Calculated properties

We ran r2SCAN+U on monoclinic Mn(SO₄)Cl (C2/c) and found that its ΔEf is -1.57 eV/atom.
We ran r²SCAN on tetragonal Sc₃Mg₂Cu (P4/mmm) and found that its Fermi-level DOS projected onto Sc 3d orbitals (per eV per Sc atom) is 0.89 and its Fermi-level DOS projected onto Cu 3d orbitals (per eV per Cu atom) is 0.15.
When hexagonal Sc₄GeC₂As (P6̄m2) is calculated with r²SCAN, the imaginary part of the interband dielectric function at 0.5 eV is 2.2, the imaginary part of the interband dielectric function at 0.75 eV is 2.6, the imaginary part of the interband dielectric function at 1 eV is 3.9, the imaginary part of the interband dielectric function at 1.25 eV is 10, the imaginary part of the interband dielectric function at 1.5 eV is 18 and the imaginary part of the interband dielectric function at 2 eV is 17.
When rhombohedral BaNi₂Cu (R3̄m) is calculated with r²SCAN, the imaginary part of the interband dielectric function at 3 eV is 11 and the imaginary part of the interband dielectric function at 5 eV is 3.3.